formula  case  theory  remark  result
amorphous In-Ga-Zn oxide (In:Ga:Zn = 1:4:1)  O atom (neighbours Ga at 1.82 Å (which has 4 O), Ga at 1.89 Å (4 O), In at 2.31 Å (4 O); 2.71 Å from the defect) at an O vacancy (charge +1; the missing O was bonded to 1 In and 2 Ga; nearest metals In at 1.2 Å, Ga at 2.6 Å, Ga at 3.1 Å, Ga at 3.3 Å and Zn at 3.4 Å)  HSE06 on r2SCAN geometries  not checked against measurements; a learned potential made the glass; this form is never the stable one in HSE06  oxygen-17 isotropic hyperfine coupling (HFC) -98.0 MHz; smallest-magnitude principal value of the ¹⁷O hyperfine tensor -86.0 MHz; intermediate-magnitude principal value of the ¹⁷O hyperfine tensor -86.0 MHz; ¹⁷O hyperfine principal value (largest in magnitude) -120 MHz
aqueous reaction of water with the GaP model cluster Ga(OH)₂(H₂O)-PH₂ that breaks the Ga–P bond  6 further explicit waters, in pure water, hydrolysis  LC-ωPBE-D3(BJ)/SMD//B3LYP-D4  this method missed its lab check; in ωB97M-V/SMD it lies below a neighboring minimum, so is no barrier from that side; includes the metal's uptake of water; the metal may hold too few waters  relative free energy of TS2 at 25 °C (Ga-P cleavage, separated reactants taken as zero) 1.3 kJ/mol
silicon at the coincidence-lattice interface of copper (111) with the titanium-terminated (111) face of TiN  one solute atom per 0.66 nm², matched at 4:3 surface cells, rotated by 30°, TiN strained by -2.4% and -2.4%  r²SCAN  this method missed its lab check; an idealized interface, with no sites tried inside the TiN; the conductor would break within itself first  free-surface minus interface segregation energy per solute atom (Rice-Wang, negative = embrittling), with the solute on the Cu fracture surface 0.15 eV; segregation-induced change in ideal work of fracture per unit area, solute ending up on the Cu fracture surface 0.04 J/m²
interstitial O in a non-crystalline In-Ga-Zn mixed oxide (In:Ga:Zn = 2:1:3 by moles of metal)  at a site where it rests at charge 0 as a peroxide ion, with O bonded to Ga at 1.91 Å, In at 2.38 Å, and O bonded to Zn at 2.01 Å, Zn at 2.02 Å, Zn at 2.15 Å  HSE06 (relaxed in HSE06)  a learned potential made the glass; not checked against measurements, and a related check on crystals missed; one site in one model; includes a lasting rearrangement of the glass  acceptor level (−1/0) below Ec 0.27 eV; double acceptor level (−2/−1) below Ec 1.32 eV; transition level (−2/0) above Ev 1.38 eV; acceptor level (−1/0) above Ev 1.91 eV; double acceptor level (−2/−1) above Ev 0.86 eV